GGA-PBEsol run on Ag2Cd in R-3m, keeping the Ag2In lattice finished: mean distance to the nearest neighbour = 2.888 Å, mean distance from the Cd site to its 12 nearest neighbours = 2.994 Å
GGA-PBE run on AlB2-type LuB2 in P6/mmm finished: formation energy = -0.68 eV per atom
GGA-PBEsol run on Zr2TaSbN4 in P-6m2 (remark: without LO-TO splitting) finished: highest zone-center phonon frequency = 676 cm⁻¹
LAK run on ScAlN2 in P3m1, ε_biax = -3% in the (0001) plane finished: volume = 12.2 Å³ per atom